bare TiSi2 (001) substrate (C54 phase), F atom (bonded to Ti of the surface; one of 2 alike) of reacted XeF2 (split into Xe (on Ti) and 2 × F (on Ti)), coverage 0.64 per nm²; r2SCAN on r2SCAN+rVV10 geometries (remark: the thin slab distorts; the surface is metastable, as it has a lower form; other products may be lower); Bader atomic charge q(F) in the electronic ground state -0.67 e; Bader charge of F with the core hole (hole charge included) 0.00 e; increase in the adsorbate's Bader electron population with the core hole (an overestimate of the charge transfer) 0.35
Al2O3(0001) (α phase, clean surface), F atom (bonded to C; one of 2 alike) of intact adsorbed CF3COOH, coverage 0.73 per nm²; r2SCAN on r2SCAN+rVV10 geometries (remark: at best metastable, as a reacted form is lower; a bond of the surface opens); Bader atomic charge q(F) in the electronic ground state -0.64 e; Bader charge of F with the core hole (hole charge included) 0.09 e; increase in the adsorbate's Bader electron population with the core hole (an overestimate of the charge transfer) 0.18; spread of initial-state F 1s binding-energy shifts over like sites (maximum minus minimum) 0.18 eV
Ru(0001), with a quarter layer of O in hcp hollows (2×2), F atom (bonded to N; one of 3 alike) of intact adsorbed NF3, coverage 0.99 per nm²; r2SCAN on r2SCAN+rVV10 geometries (remark: at best metastable, as a reacted form is lower); Bader atomic charge q(F) in the electronic ground state -0.29 e; Bader charge of F with the core hole (hole charge included) 0.13 e; increase in the adsorbate's Bader electron population with the core hole (an overestimate of the charge transfer) 0.78
dried a-SiO2 with strained, exposed Si atoms and 1.4 free OH groups per nm², F atom (in F2Hf; bonded to Hf; one of 2 alike) of reacted HfF4 (split into F2Hf (on O) and 2 × F (on Si)), coverage 0.69 per nm²; r2SCAN on r2SCAN+rVV10 geometries (remark: one small patch, and a learned potential made the glass; the surface is metastable, as it has a lower form; other products may be lower); Bader atomic charge q(F) in the electronic ground state -0.69 e; Bader charge of F with the core hole (hole charge included) 0.06 e; increase in the adsorbate's Bader electron population with the core hole (an overestimate of the charge transfer) 0.24; spread of initial-state F 1s binding-energy shifts over like sites (maximum minus minimum) 0.17 eV
bixbyite In2O3 [Ia-3], interstitial F, charge -1, atom: F with 4 In at 2.23 to 2.44 Å and 6 O at 2.45 to 2.55 Å, part of the defect; r²SCAN; ground-state q_Bader(F) -0.81 e
hydroxylated (-111) face of monoclinic-phase HfO2 bearing 2.3 terminal and 2.3 bridging OH groups per square nanometer, F atom (in F5W; bonded to W; F-W 1.85 Å) of the adsorbed product of the step O-H* + WF6 → O-WF5* + HF, coverage 0.76 per nm²; r2SCAN on r2SCAN+rVV10 geometries (remark: the product may have lower forms); Bader atomic charge q(F) in the electronic ground state -0.59 e; Bader charge of F with the core hole (hole charge included) 0.06 e; increase in the adsorbate's Bader electron population with the core hole (an overestimate of the charge transfer) 0.34
gallium(III) nitride (GaN), P_N–F_N center, charge +2, atom: F with 4 Ga at 2.17 to 2.24 Å, part of the defect; r²SCAN; ground-state q_Bader(F) -0.83 e
bare AlN(10-10), F atom (bonded to Si; one of 2 alike) of intact adsorbed SiF4, coverage 1.08 per nm²; r2SCAN on r2SCAN+rVV10 geometries (remark: at best metastable, as a reacted form is lower); Bader atomic charge q(F) in the electronic ground state -0.82 e
clean (110)-oriented NiAl surface, F atom (bonded to C; one of 3 alike) of intact adsorbed CF3, coverage 1.08 per nm²; r2SCAN on r2SCAN+rVV10 geometries (remark: at best metastable, as a reacted form is lower); Bader atomic charge q(F) in the electronic ground state -0.69 e; Bader charge of F with the core hole (hole charge included) 0.03 e; increase in the adsorbate's Bader electron population with the core hole (an overestimate of the charge transfer) 0.30; spread of initial-state F 1s binding-energy shifts over like sites (maximum minus minimum) 0.06 eV
monoclinic zirconium oxide, V_O–F_O center, charge -1, on the O site with 4 Zr at 2.15 to 2.27 Å and the O site with 3 Zr at 2.05 to 2.16 Å, atom: F with 3 Zr at 2.13 to 2.28 Å and 3 O at 2.54 to 2.71 Å, part of the defect; r²SCAN; ground-state q_Bader(F) -0.81 e
Pt [Fm-3m], F migration by the interstitial mechanism, at the highest saddle for diffusion in three dimensions, F next to 4 Pt; r²SCAN (remark: run without spin, though r2SCAN would give the crystal moments); partial charge on fluorine from Bader analysis -0.65 e; volume of the F atom's Bader basin 7.5 Å^3
silicon (100) surface in the 2×1 reconstruction with one hydrogen atom bonded to each dimer atom, F atom (in C5H6F3O2; bonded to C; one of 3 alike) of reacted trifluoroacetylacetone (enol) (turned into C5H6F3O2 (with H from the slab, on Si)), coverage 0.85 per nm²; r2SCAN on r2SCAN+rVV10 geometries (remark: other products may be lower); Bader atomic charge q(F) in the electronic ground state -0.68 e; Bader charge of F with the core hole (hole charge included) 0.05 e; increase in the adsorbate's Bader electron population with the core hole (an overestimate of the charge transfer) 0.07
orthorhombic Hf0.5Zr0.5O2 between TiN(111) electrodes with 5.6 more O per nm², added F atom (bonded to 2 Hf at 2.13 to 2.17 Å and 1 Ti at 2.20 Å; 2.0 Å into the orthorhombic Hf0.5Zr0.5O2 from the electrode's outer plane that the polarization points towards) at F on O's site (2.0 Å into the orthorhombic Hf0.5Zr0.5O2 from the electrode's outer plane that the polarization points towards) in a stack; r²SCAN (remark: one small model of the interface; the oxide has a head-to-head domain wall); net atomic charge of F from Bader analysis of the ground state -0.85 e; on-site electron population difference, core-hole state minus ground state, in bands within ~1 eV of EF -0.01
Cu(111) (clean surface), F atom (bonded to Mo, and to Cu of the surface; one of 3 alike) of intact adsorbed MoF6, coverage 1.14 per nm²; r2SCAN on r2SCAN+rVV10 geometries; Bader atomic charge q(F) in the electronic ground state -0.69 e; Bader charge of F with the core hole (hole charge included) -0.03 e; increase in the adsorbate's Bader electron population with the core hole (an overestimate of the charge transfer) 0.69; spread of initial-state F 1s binding-energy shifts over like sites (maximum minus minimum) 0.17 eV
W(110) (clean surface), F atom (bonded to Mo; one of 3 alike) of intact adsorbed MoF6, coverage 0.88 per nm²; r2SCAN on r2SCAN+rVV10 geometries (remark: partly dissociated, with a bond stretched by over 18%; at best metastable, as a reacted form is lower); Bader atomic charge q(F) in the electronic ground state -0.60 e; Bader charge of F with the core hole (hole charge included) 0.02 e; increase in the adsorbate's Bader electron population with the core hole (an overestimate of the charge transfer) 0.72; spread of initial-state F 1s binding-energy shifts over like sites (maximum minus minimum) 0.34 eV
bare NiSi(010), in the setting Pnma, whose b is the shortest axis, F atom (in CF2; bonded to C; one of 2 alike) of reacted CF3 (split into CF2 (on Si) and F (on Si)), coverage 0.89 per nm²; r2SCAN on r2SCAN+rVV10 geometries (remark: the thin slab distorts; the surface is metastable, as it has a lower form; other products may be lower); Bader atomic charge q(F) in the electronic ground state -0.68 e; Bader charge of F with the core hole (hole charge included) 0.02 e; increase in the adsorbate's Bader electron population with the core hole (an overestimate of the charge transfer) 0.55